DFT results

InGaAl2N4 (P-42m, No. 111), +1.6% strain along the [001] axis, no transverse cell relaxation
functional: HSE06@PBE
calculated energy gap: 2.99 eV